Relaxed structures from a DFT study of the etch step (*Ge)2GeCl2 → the surface without it + GeCl2(g) (GeCl2 leaving; once the site has reacted with 1 HCl) on Si0.5Ge0.5(100)-(2×1), with one Cl on each dimer atom

They can include metastable forms, forms that only their symmetry keeps from distorting, and reference structures, such as a clean host or a free molecule. Many lattices were held, and may come from another functional. Learned potentials proposed many of the starting structures, and made any amorphous part.

A slab (9 Cl, 28 Ge, 17 H and 28 Si atoms), relaxed in r2SCAN+rVV10 with the first 32 atoms held:
82
Lattice="11.0667 0 0 0 11.0667 0 0 0 27.5" pbc="T T F"
H 3.596 0.844 6.008
H 9.13 0.837 6.005
H 4.705 1.918 6.013
H 10.255 1.961 6.027
H 0.814 3.578 6.035
H 6.37 3.603 6.013
H 1.926 4.693 6.019
H 7.489 4.716 6.039
H 9.122 6.337 6.039
H 3.593 6.367 6
H 4.722 7.495 6.027
H 10.248 7.492 6.04
H 0.82 9.111 6.042
H 6.348 9.117 6.04
H 1.931 10.231 6.012
H 7.464 10.232 6.009
Ge 2.767 0 6.954
Ge 8.3 0 6.954
Si 0 2.767 6.954
Ge 5.533 2.767 6.954
Ge 2.767 5.533 6.954
Si 8.3 5.533 6.954
Si 0 8.3 6.954
Si 5.533 8.3 6.954
Si 1.383 1.383 8.337
Ge 6.917 1.383 8.337
Si 4.15 4.15 8.337
Ge 9.683 4.15 8.337
Si 1.383 6.917 8.337
Si 6.917 6.917 8.337
Ge 4.15 9.683 8.337
Ge 9.683 9.683 8.337
Si 2.734 2.792 9.662
Si 0.038 5.509 9.698
Ge 5.534 5.536 9.72
Ge 2.748 8.287 9.738
Si 8.271 8.287 9.678
Si 5.552 11.058 9.709
Ge 0 0.045 9.767
Ge 8.334 2.74 9.794
Ge 4.129 1.39 11.009
Ge 9.65 6.878 11.016
Si 1.337 4.083 11.087
Si 6.934 4.168 11.072
Si 1.397 9.703 11.076
Ge 6.945 9.69 11.125
Si 9.715 1.397 11.244
Ge 4.157 6.927 11.207
Si 2.767 -0.001 12.386
Ge 5.538 2.809 12.41
Si 8.244 5.531 12.42
Ge 11.036 8.325 12.384
Ge 2.674 5.463 12.515
Si 0.043 2.742 12.599
Si 5.564 8.361 12.562
Ge 8.359 11.049 12.659
Si 6.952 6.945 13.813
Si 4.145 9.775 13.799
Si 1.431 1.246 13.885
Ge 6.803 1.4 13.945
Ge 4.112 4.112 13.902
Ge 9.66 4.235 13.887
Ge 1.282 6.91 13.875
Si 9.82 9.631 13.976
H 6.8 4.311 15.049
Si 5.755 5.374 15.046
Ge 2.36 8.757 14.997
Ge 3.254 2.18 15.141
Ge 8.812 7.783 15.121
Si 4.996 0.434 15.151
Si 10.551 6.035 15.174
Si 0.627 10.467 15.15
Ge 8.26 2.805 15.32
Cl 9.688 1.332 16.061
Cl 5.311 5.875 16.957
Cl 2.953 8.202 17.006
Cl 11.029 5.508 17.087
Cl 8.246 8.294 17.15
Cl 5.504 10.974 17.057
Cl 2.707 2.704 17.17
Cl 0.611 10.564 17.208
Cl 7.686 3.458 17.309

A slab (9 Cl, 28 Ge, 17 H and 28 Si atoms), relaxed in r2SCAN+rVV10 with the first 32 atoms held:
82
Lattice="11.0667 0 0 0 11.0667 0 0 0 27.5" pbc="T T F"
H 3.596 0.844 6.008
H 9.13 0.837 6.005
H 4.705 1.918 6.013
H 10.255 1.961 6.027
H 0.814 3.578 6.035
H 6.37 3.603 6.013
H 1.926 4.693 6.019
H 7.489 4.716 6.039
H 9.122 6.337 6.039
H 3.593 6.367 6
H 4.722 7.495 6.027
H 10.248 7.492 6.04
H 0.82 9.111 6.042
H 6.348 9.117 6.04
H 1.931 10.231 6.012
H 7.464 10.232 6.009
Ge 2.767 0 6.954
Ge 8.3 0 6.954
Si 0 2.767 6.954
Ge 5.533 2.767 6.954
Ge 2.767 5.533 6.954
Si 8.3 5.533 6.954
Si 0 8.3 6.954
Si 5.533 8.3 6.954
Si 1.383 1.383 8.337
Ge 6.917 1.383 8.337
Si 4.15 4.15 8.337
Ge 9.683 4.15 8.337
Si 1.383 6.917 8.337
Si 6.917 6.917 8.337
Ge 4.15 9.683 8.337
Ge 9.683 9.683 8.337
Si 2.76 2.789 9.662
Si 0.046 5.514 9.697
Ge 5.537 5.529 9.722
Ge 2.75 8.283 9.735
Si 8.262 8.274 9.7
Si 5.546 11.057 9.712
Ge 11.048 0.06 9.754
Ge 8.329 2.748 9.785
Ge 4.154 1.399 11.039
Si 1.38 9.713 11.034
Si 1.405 4.135 11.064
Si 6.92 4.144 11.083
Ge 9.65 6.846 11.052
Ge 6.915 9.681 11.135
Si 9.689 1.403 11.232
Ge 4.162 6.921 11.205
Ge 11.033 8.353 12.362
Si 2.74 11.06 12.351
Si 0.099 2.771 12.482
Ge 5.575 2.793 12.482
Si 8.204 5.486 12.47
Ge 8.263 0.035 12.64
Ge 2.726 5.488 12.579
Si 5.534 8.337 12.586
Si 1.439 1.323 13.806
Ge 9.881 4.324 13.816
Si 4.06 9.751 13.788
Si 6.933 6.917 13.853
Ge 1.326 7.019 13.881
Si 9.75 9.684 13.878
Ge 4.198 4.136 13.973
Ge 6.888 1.473 14.086
Si 4.97 0.406 15.014
Si 0.477 10.639 15.045
Ge 3.269 2.182 15.117
Ge 8.803 7.843 15.081
Ge 2.234 8.919 15.076
Si 5.837 5.361 15.202
Si 10.603 6.174 15.159
H 6.911 4.391 15.527
Cl 9.684 2.913 15.637
Ge 7.915 1.331 16.451
Cl 5.071 6.174 16.908
Cl 5.376 10.771 16.93
Cl 0.08 0.019 17.008
Cl 0.009 5.686 17.079
Cl 8.264 8.339 17.125
Cl 2.701 2.635 17.159
Cl 2.583 8.518 17.175
Cl 6.827 2.831 17.649

A slab (9 Cl, 28 Ge, 17 H and 28 Si atoms), relaxed in r2SCAN+rVV10 with the first 32 atoms held:
82
Lattice="11.0667 0 0 0 11.0667 0 0 0 27.5" pbc="T T F"
H 3.596 0.844 6.008
H 9.13 0.837 6.005
H 4.705 1.918 6.013
H 10.255 1.961 6.027
H 0.814 3.578 6.035
H 6.37 3.603 6.013
H 1.926 4.693 6.019
H 7.489 4.716 6.039
H 9.122 6.337 6.039
H 3.593 6.367 6
H 4.722 7.495 6.027
H 10.248 7.492 6.04
H 0.82 9.111 6.042
H 6.348 9.117 6.04
H 1.931 10.231 6.012
H 7.464 10.232 6.009
Ge 2.767 0 6.954
Ge 8.3 0 6.954
Si 0 2.767 6.954
Ge 5.533 2.767 6.954
Ge 2.767 5.533 6.954
Si 8.3 5.533 6.954
Si 0 8.3 6.954
Si 5.533 8.3 6.954
Si 1.383 1.383 8.337
Ge 6.917 1.383 8.337
Si 4.15 4.15 8.337
Ge 9.683 4.15 8.337
Si 1.383 6.917 8.337
Si 6.917 6.917 8.337
Ge 4.15 9.683 8.337
Ge 9.683 9.683 8.337
Si 2.728 2.805 9.683
Si 0.043 5.514 9.7
Ge 5.509 5.559 9.706
Ge 2.75 8.285 9.737
Si 8.262 8.29 9.7
Si 5.543 11.06 9.712
Ge 0.025 0.02 9.754
Ge 8.338 2.736 9.782
Ge 4.134 1.392 11.024
Si 6.915 4.185 11.008
Ge 9.655 6.866 11.027
Si 1.346 4.131 11.122
Si 1.414 9.685 11.093
Si 9.745 1.371 11.191
Ge 4.141 6.943 11.226
Ge 6.898 9.685 11.154
Ge 5.593 2.817 12.392
Si 8.229 5.486 12.392
Ge 11.06 8.291 12.405
Si 2.79 11.051 12.405
Ge 8.354 0.008 12.612
Si 0.011 2.755 12.559
Ge 2.695 5.498 12.594
Si 5.528 8.348 12.63
Si 1.444 1.307 13.819
Si 6.935 6.866 13.809
Ge 7.152 1.715 13.924
Ge 9.378 3.947 13.861
Ge 4.22 4.142 13.911
Si 9.764 9.619 13.906
Si 4.174 9.84 13.905
Ge 1.226 6.884 13.994
Si 5.198 0.638 15.089
Ge 3.294 2.226 15.093
Ge 8.78 7.744 15.072
Ge 2.229 8.905 15.146
Si 0.466 10.629 15.064
Si 5.76 5.409 15.214
Si 10.372 5.843 15.153
H 6.711 4.48 15.877
Cl 4.746 6.47 16.64
Cl 11.048 0.078 16.984
Cl 8.392 2.367 16.991
Cl 5.527 0 17.055
Cl 2.694 2.691 17.125
Cl 10.859 5.443 17.1
Cl 8.179 8.253 17.103
Cl 2.51 8.712 17.294
Ge 7.191 1.715 18.75
Cl 5.81 3.415 18.8

A slab (7 Cl, 27 Ge, 17 H and 28 Si atoms), relaxed in r2SCAN+rVV10 with the first 32 atoms held:
79
Lattice="11.0667 0 0 0 11.0667 0 0 0 27.5" pbc="T T F"
H 3.596 0.844 6.008
H 9.13 0.837 6.005
H 4.705 1.918 6.013
H 10.255 1.961 6.027
H 0.814 3.578 6.035
H 6.37 3.603 6.013
H 1.926 4.693 6.019
H 7.489 4.716 6.039
H 9.122 6.337 6.039
H 3.593 6.367 6
H 4.722 7.495 6.027
H 10.248 7.492 6.04
H 0.82 9.111 6.042
H 6.348 9.117 6.04
H 1.931 10.231 6.012
H 7.464 10.232 6.009
Ge 2.767 0 6.954
Ge 8.3 0 6.954
Si 0 2.767 6.954
Ge 5.533 2.767 6.954
Ge 2.767 5.533 6.954
Si 8.3 5.533 6.954
Si 0 8.3 6.954
Si 5.533 8.3 6.954
Si 1.383 1.383 8.337
Ge 6.917 1.383 8.337
Si 4.15 4.15 8.337
Ge 9.683 4.15 8.337
Si 1.383 6.917 8.337
Si 6.917 6.917 8.337
Ge 4.15 9.683 8.337
Ge 9.683 9.683 8.337
Si 2.728 2.807 9.686
Si 0.042 5.515 9.698
Ge 5.513 5.556 9.706
Ge 2.75 8.285 9.738
Si 8.261 8.288 9.702
Si 5.543 11.058 9.711
Ge 0.024 0.022 9.754
Ge 8.339 2.736 9.78
Ge 4.137 1.391 11.024
Si 6.919 4.182 11.01
Ge 9.654 6.862 11.03
Si 1.343 4.134 11.123
Si 1.413 9.688 11.093
Si 9.743 1.372 11.192
Ge 4.142 6.94 11.224
Ge 6.892 9.68 11.155
Ge 5.6 2.813 12.394
Si 8.231 5.477 12.399
Ge 11.061 8.29 12.402
Si 2.791 11.054 12.407
Ge 8.347 0.008 12.606
Si 0.009 2.759 12.559
Ge 2.694 5.502 12.598
Si 5.52 8.344 12.635
Si 1.445 1.318 13.816
Si 6.937 6.863 13.809
Ge 7.119 1.677 13.934
Ge 9.388 3.951 13.878
Ge 4.215 4.131 13.907
Si 9.755 9.615 13.894
Si 4.163 9.838 13.911
Ge 1.231 6.899 14.001
Si 0.437 10.656 15.048
Si 5.187 0.606 15.129
Ge 3.304 2.216 15.103
Ge 8.781 7.742 15.076
Si 5.732 5.426 15.209
Si 10.381 5.852 15.155
Ge 2.206 8.933 15.163
H 6.66 4.515 15.93
Cl 4.685 6.527 16.584
Cl 10.929 0.197 16.922
Cl 5.57 0.034 17.059
Cl 2.773 2.727 17.145
Cl 10.858 5.444 17.104
Cl 8.186 8.23 17.109
Cl 2.454 8.751 17.314
